DFT results

When Sr2Pt4AgP3 (space group P-4m2, No. 115) is calculated with PBEsol, the formation energy per atom is -0.73 eV atom⁻¹.
We ran vdW-DF-cx on La4AgPdSn8 (space group Cm, No. 8) (remark: doubtful: it includes the strain energy of another functional's geometry) and found that its formation energy per atom is -0.67 eV atom⁻¹.
We ran r²SCAN-L on Ti2PbN (space group R-3m, No. 166) and found that its formation energy per atom is -0.95 eV atom⁻¹.
We ran PBEsol on Ta3Zr2CN4 (space group P3m1) and found that its formation energy per atom is -1.16 eV atom⁻¹.
We ran r2SCAN on ZnMn4Se2Te3 (space group I-4m2, No. 119) and found that its formation energy per atom is -0.68 eV atom⁻¹.
When TlAlF6 (space group R-3, No. 148) is calculated with SevenNet-0 (machine-learned potential), the formation energy per atom is -2.60 eV atom⁻¹.
We ran RPA@r²SCAN on CsCl-type LaIn (space group Pm-3m, No. 221) and found that its formation energy per atom is -0.55 eV atom⁻¹.
When Mg3Bi2S2Cl8 (space group C2/m, No. 12) is calculated with rev-vdW-DF2, the formation energy per atom is -1.33 eV atom⁻¹.